Calculated properties

## SiO2(101) (α-cristobalite) with 4.9 F nm⁻², ligand transfer F* + SiCl2(CH3)2 → Cl* + SiFCl(CH3)2, which hands Cl to a top Si atom (originally bonded to 3 O and 1 F), 1.63 nm² cell
transition-state theory on RPBE//r2SCAN+rVV10 results
remark: r2SCAN+rVV10 missed its lab check on barriers
log10 of the rate in s⁻¹ at which a free site reacts over the barrier with the gas at 1 Torr, 150 °C: -27.9
log10 of the rate in s⁻¹ at which a free site reacts over the barrier with the gas at 1 Torr, 250 °C: -22.4
log10 of the rate in s⁻¹ at which a free site reacts over the barrier with the gas at 1 Torr, 350 °C: -18.7

## H-terminated Si(111) with one H per top-layer Si atom, etch step H2O2(g) → H2O (near the surface, with no covalent bond to it) + O (on its neighbour Si and the site's own Si), with the surface's Si-Si (the named bond) parted (the first reaction of H2O2 near the Si-Si back bond of (*Si)3SiF), 1.15 nm² cell
transition-state theory on rev-vdW-DF2//r2SCAN+rVV10 results
remark: r2SCAN+rVV10 missed its lab check on barriers; another bond may react more easily
log10 of the rate in s⁻¹ at which a free site reacts over the barrier with the gas at 1 Torr, 25 °C: -4.9
log10 of the rate in s⁻¹ at which a free site reacts over the barrier with the gas at 1 Torr, 250 °C: -2.1
log10 of the rate in s⁻¹ at which a free site reacts over the barrier with the gas at 1 Torr, 600 °C: -0.3
log10 k (k in s⁻¹) at 25 °C, starting from the adsorbed state: 2.0
log10 k (k in s⁻¹) at 250 °C, starting from the adsorbed state: 6.1